Calculations on Mo_Sc at the (111) SISF in ScAl3 (Pm-3m) (one half-crystal displaced by 1/3[-1-12] relative to the other) with PBEsol on r²SCAN geometries (remark: not checked against measurements) yield a segregation energy at the site closest to the fault plane (negative = bound) of -0.181 eV.
With DFT-PBEsol, we obtain for a 6-atom W cluster on monolayer MoS2 (lowest form found, unreacted with the surface) (remark: the same calculation in r2SCAN+rVV10 missed its lab check; rests on an intact structure that is metastable against reacting with the surface) an E_b/n relative to isolated adatoms (positive = attractive) of 3.55 eV, a binding energy of one atom to the rest of the adsorbed cluster, relative to an isolated adatom (positive if bound) of 5.01 eV, a ΔE per atom relative to bulk metal of 3.04 eV, an E_b/n relative to isolated gas-phase atoms (positive = bound) of 6.10 eV and a binding energy relative to separate adsorbed clusters of 3 and 3 atoms (positive if bound) of 7.64 eV.
With DFT-r2SCAN, we obtain for the oxygen self-interstitial in ZnGaInO4 (P2/m) (net charge -2, row-wise ordering of Ga and Zn atoms) a net atomic charge from Bader analysis for one O atom 0.0 Å from the center of the defect of -1.28 e, a net atomic charge from Bader analysis for one Ga atom 1.9 Å from the center of the defect of 1.91 e, a net atomic charge from Bader analysis for one Zn atom 2.0 Å from the center of the defect of 1.33 e, a net atomic charge from Bader analysis for one Zn atom 2.1 Å from the center of the defect of 1.36 e, a net atomic charge from Bader analysis for one Zn atom 2.2 Å from the center of the defect of 1.36 e and a ⟨q_Bader⟩ over 2 O atoms at 2.4 Å from the defect centre of -1.31 e.
With DFT (LDA), we obtain for Pca2₁ Hf0.5Zr0.5O2 with 3.12% C on the cation sites (unstressed, one Zr16Hf15CO64 SQS, +P to −P along the lowest unconstrained path located, 32 f.u. switched) (remark: not checked against measurements) a polarisation switching barrier of 70.9 meV per formula unit.